Calculated properties

In experiments on SrCl2 (Fm-3m), the band gap is 7.5 eV. Calculations on fluorite-type SrCl2 (Fm-3m) with HSE06@PBE yield a computed E_g of 6.7 eV.

With DFT (PBEsol), we obtain for NaYSe2 (No. 166) (-2.4% biaxial strain in (0001), no Poisson relaxation) an energy relative to the unstrained structure of 11.38 meV per atom and a mean in-plane normal stress in the tension-positive convention of -3.092 GPa.